DFT results

8-layer stack of H-MoTe2 in AbA BcB CaC AbA BcB CaC AbA BcB stacking, sites lettered from the bottom, anions in capitals / r2SCAN+rVV10 (remark: not checked against measurements) / valence-band maximum (VBM) at Γ vs. vacuum above the slab: -5.064 eV / share of the VBM partial charge density in layer 1 from the bottom: 0.00 % / share of the VBM partial charge density in layer 2 from the bottom: 0.00 % / share of the VBM partial charge density in layer 3 from the bottom: 0.00 % / share of the VBM partial charge density in layer 4 from the bottom: 0.00 % / share of the VBM partial charge density in layer 5 from the bottom: 3 %
a bilayer of α-In2Se3 (fourfold side up) on α-In2Se3 (fourfold side down) in AbBcA BaCcB stacking, at +1% biaxial strain, sites lettered from the bottom, anions in capitals / HSE06 on r2SCAN+rVV10 geometries (remark: not checked against measurements) / highest valence-band energy minus the top-side vacuum energy, at 0.42 of the way from the Γ point to the K point: -5.562 eV / share of the VBM partial charge density in layer 1 from the bottom: 51 % / share of the VBM partial charge density in layer 2 from the bottom: 49 % / Γ-valley conduction band edge E_c relative to the vacuum level on the upper side: -4.247 eV / wavefunction weight on layer 1 from the bottom at the conduction band edge E_c: 50 % / wavefunction weight on layer 2 from the bottom at the conduction band edge E_c: 50 %
2L HfSe2 (parallel, AbC AbC), sites lettered from the bottom, anions in capitals / rev-vdW-DF2 with spin-orbit coupling (remark: not checked against measurements) / valence-band maximum (VBM) at Γ vs. vacuum above the slab: -5.445 eV / share of the VBM partial charge density in layer 1 from the bottom: 50 % / share of the VBM partial charge density in layer 2 from the bottom: 50 % / CBM energy at the M point referenced to the top-surface vacuum level: -5.215 eV / wavefunction weight on layer 1 from the bottom at the conduction band edge E_c: 50 % / wavefunction weight on layer 2 from the bottom at the conduction band edge E_c: 50 %
5-layer stack of MoS2 in AbA CaC AcA CaC AcA stacking, sites lettered from the bottom, anions in capitals / rev-vdW-DF2 (remark: not checked against measurements) / valence-band maximum (VBM) vs. vacuum above the slab: -5.543 eV / conduction band minimum relative to the top vacuum level: -4.605 eV
5-layer stack of WS2 in AbA BcB AbA BcB CbC stacking, sites lettered from the bottom, anions in capitals / optB86b-vdW (remark: not checked against measurements) / valence-band maximum (VBM) vs. vacuum above the slab: -5.351 eV / conduction band minimum relative to the top vacuum level: -4.241 eV
5-layer stack of WSe2 in AbA CaC AbA BaB AbA stacking, sites lettered from the bottom, anions in capitals / HSE06 on r2SCAN+rVV10 geometries (remark: not checked against measurements) / valence-band maximum (VBM) at Γ vs. vacuum above the slab: -5.253 eV / share of the VBM partial charge density in layer 1 from the bottom: 4 % / share of the VBM partial charge density in layer 2 from the bottom: 20 % / share of the VBM partial charge density in layer 3 from the bottom: 38 % / share of the VBM partial charge density in layer 4 from the bottom: 31 % / share of the VBM partial charge density in layer 5 from the bottom: 7 %
5-layer stack of InSe in AbbA BccB AbbA BccB AbbA stacking, sites lettered from the bottom, anions in capitals / LDA (remark: not checked against measurements) / valence-band maximum (VBM) vs. vacuum above the slab: -5.487 eV / conduction band minimum relative to the top vacuum level: -4.901 eV
5-layer stack of BN in Ab Ca Ab Bc Cb stacking, sites lettered from the bottom, anions in capitals / rev-vdW-DF2 (remark: not checked against measurements) / valence-band maximum (VBM) vs. vacuum above the slab: -5.806 eV / conduction band minimum relative to the top vacuum level: -1.746 eV
a bilayer of α-In2Se3-type Ga2S3 (fourfold side down) on α-In2Se3-type Ga2S3 (fourfold side up) in AcBbA BcCaB stacking, sites lettered from the bottom, anions in capitals / LDA (remark: not checked against measurements) / valence-band maximum (VBM) vs. vacuum above the slab: -6.926 eV / conduction band minimum relative to the top vacuum level: -5.366 eV
a bilayer of α-In2Se3-type Ga2Se3 (fourfold side down) in AbBcA BcCaB stacking, sites lettered from the bottom, anions in capitals / rev-vdW-DF2 (remark: not checked against measurements; rough, as the gap is nearly or fully closed) / valence-band maximum (VBM) vs. vacuum above the slab: -6.177 eV / conduction band minimum relative to the top vacuum level: -6.132 eV
H-WSTe/MoSe2 heterobilayer with AbA BaB stacking (top layer S-W-Te from the bottom up), sites lettered from the bottom, anions in capitals, strained to a common lattice / rev-vdW-DF2 (remark: not checked against measurements) / valence-band maximum (VBM) vs. vacuum above the slab: -3.918 eV / conduction band minimum relative to the top vacuum level: -3.280 eV
stack of MoSe2, WSe2 and WSe2 (bottom to top) in AbA CaC BcB stacking, sites lettered from the bottom, anions in capitals, strained to a common lattice / rev-vdW-DF2 with spin-orbit coupling (remark: not checked against measurements) / VBM at K relative to the vacuum level above: -5.043 eV / share of the VBM partial charge density in layer 1 from the bottom: 0.00 % / share of the VBM partial charge density in layer 2 from the bottom: 99 % / share of the VBM partial charge density in layer 3 from the bottom: 1 % / conduction band minimum at 0.56 of the way along Γ–K relative to the top vacuum level: -4.051 eV / wavefunction weight on layer 1 from the bottom at the conduction band edge E_c: 31 %